DFT results

triclinic K2AsHF6 [P1, no. 1] was studied in r2SCAN, where its minimum H–F interatomic distance equals 1.06 Å, its minimum As–F interatomic distance equals 1.77 Å and its minimum K–F interatomic distance equals 2.58 Å. orthorhombic MoAg3Cl8 [C222, no. 21] was studied in r2SCAN+U+rVV10, where its minimum Ag–Cl interatomic distance equals 2.45 Å and its minimum Mo–Cl interatomic distance equals 2.45 Å. Within r2SCAN+U, triclinic V2TiLiO6 [P1, no. 1] is found to have a minimum V–O interatomic distance of 1.77 Å, a minimum Ti–O interatomic distance of 1.87 Å and a minimum Li–O interatomic distance of 2.01 Å. Within r2SCAN, orthorhombic PdYbGe2 [Immm, no. 71] is found to have a shortest Ge–Ge distance of 2.42 Å, a minimum Pd–Ge interatomic distance of 2.47 Å, a minimum Yb–Ge interatomic distance of 2.99 Å and a minimum Yb–Pd interatomic distance of 3.22 Å. ScTaC2 [R-3m] was studied in r2SCAN, where its minimum Ta–C interatomic distance equals 2.22 Å and its minimum Sc–C interatomic distance equals 2.32 Å. Within r2SCAN, rhombohedral Rh3CaSi7 [R-3c, no. 167] is found to have a minimum Rh–Si interatomic distance of 2.43 Å and a minimum Ca–Rh interatomic distance of 3.07 Å. tetragonal Au4Ag3Cu [I4/mmm, no. 139] was studied in r2SCAN, where its minimum Ag–Au interatomic distance equals 2.81 Å, its minimum Cu–Au interatomic distance equals 2.81 Å and its shortest Ag–Ag distance equals 2.87 Å. Within r2SCAN+rVV10, tetragonal BaSe3 [P4mm, no. 99] is found to have a shortest Se–Se distance of 2.65 Å and a minimum Ba–Se interatomic distance of 3.37 Å.